Computed values

Within the study of adsorption in HSE06 (starting from r²SCAN's structures), SrHfP2 (10-14) (R-3m) is found to have a HSE06 adsorption energy of H of 0.10 eV.